Calculated properties

At the AM05 level, hexagonal nickel monotelluride (remark: doubtful) shows a Fermi velocity averaged over the Fermi surface of 5.318 10⁵ m/s.
At the DFT (r2SCAN) level, Ag2Cd in R-3m (on the lattice of Ag2In) (remark: doubtful) shows a Fermi velocity averaged over the Fermi surface of 12.10 10⁵ m/s.
At the DFT (PBEsol) level, B2 PdCu in Pm-3m shows a Fermi velocity averaged over the Fermi surface of 3.686 10⁵ m/s, a VRH shear modulus G of 53.34 GPa, a Young's modulus (Voigt–Reuss–Hill average) of 146.0 GPa, an elastic constant C11 of 208.8 GPa, an elastic constant C12 of 173.1 GPa and an elastic constant C44 of 106.4 GPa.
According to DFT (PBE), CrB-type calcium monosilicide in Cmcm, #63 (at 6 GPa) (remark: doubtful) has a Fermi velocity averaged over the Fermi surface of 3.447 10⁵ m/s.
At the DFT (r2SCAN) level, intermetallic TaMo3 in P4/mmm, #123 shows a Fermi velocity averaged over the Fermi surface of 7.038 10⁵ m/s.
According to DFT-LDA, intermetallic ZnAl in Fd-3m, #227 has a Fermi velocity averaged over the Fermi surface of 13.59 10⁵ m/s.
At the PW91 level, intermetallic WNb in Pm-3m, #221 (remark: doubtful) shows a Fermi velocity averaged over the Fermi surface of 7.920 10⁵ m/s.
According to optB88-vdW, AgCuAl2 in P3m1 has a Fermi velocity averaged over the Fermi surface of 8.885 10⁵ m/s.